DFT results

Within r2SCAN+U+rVV10, the CdI2-type CoBr2 (10-11) surface (outermost layer Br, subsurface Co) is found to have a Δz of surface Br (positive away from the slab center) of -0.01 Å. the monoclinic SrVHTeO6 (100) surface in P2_1/c, No. 14 (outermost layer O, subsurface VO, from the bulk band edges) was studied in HSE06 hybrid DFT, where its EA equals 4.0 eV. Within r2SCAN+rVV10 with HSE06 band edges, Mg at the Dy position (Mg_Dy) in rhombohedral KDyS2 in R-3m, No. 166 is found to have an emission FWHM at 300 K for electron capture in charge state 0 of 0.50 eV. The (10-1) surface of Se2O5 in P21/c (ending in half a plane of O over O, O, SeO, half a plane of O and Se) was studied in r2SCAN+rVV10, where its scalar surface stress ½ Tr f (positive if tensile) equals 0.1 N/m.